crystal & space group & case & method & remark & ∂(ε(+1/0) − E$_{VBM}$)/∂P [meV/GPa] & ∂(E$_{CBM}$ − ε(+1/0))/∂P [meV/GPa] \\
\hline
rhombohedral LaAlO3 & R-3c & Mn on Al's site, in its lowest form at each charge & DFT-r2SCAN & rough, as the host's stress is far from linear; not checked against measurements & 32 & -38 \\